Computed values

At the r2SCAN level, LaCuOTe [P2_1/m] shows a density of 7.02 g/cm3 and an atomisation energy per atom of 5.32 eV per atom. At the r2SCAN level, InRe3N6 [P63/mcm] shows a density of 10.65 g/cm3 and an atomisation energy per atom of 5.53 eV per atom. At the r2SCAN+rVV10 level, the (100) surface of Li2SrGeTe4 [I-42m] shows a surface formation energy of 0.41 J m-2. According to RPBE, the (100) surface of CoSbAs [P21/c] has an energy of hydrogen adsorption with the revised Perdew–Burke–Ernzerhof (RPBE) functional of 0.04 eV.